Calculated properties

formula	system	method	remark	initial-state O 1s binding-energy shift (relative to its element's mean in the defect-free film) [eV]	initial-state O 1s binding-energy shift (relative to the same atom without the defect) [eV]
low-density amorphous InGaZnO4 (4.75 g/cm³)	O atom (bonded to 1 In, 1 Ga and 1 Zn; 2.91 Å from the defect) at an O vacancy holding two H (charge +2; as one H on metal and a hydroxyl; the missing O was bonded to 2 In, 1 Ga and 1 Zn; nearest metals Ga at 1.9 Å, In at 2.2 Å, In at 2.6 Å, Zn at 2.6 Å and Zn at 3.5 Å)	r2SCAN	not checked against measurements; a learned potential made the glass; without the cell's charged background, about 0.2 eV higher per unit of positive charge; with the core hole its sign may differ	0.45	0.20